## K₃RbC₄O₄ (space group Amm2)
SCAN results
remark: doubtful: it includes the strain energy of another functional's geometry
energy of mixing from KCO and RbCO in the I4/mmm structure: 6.130 meV/atom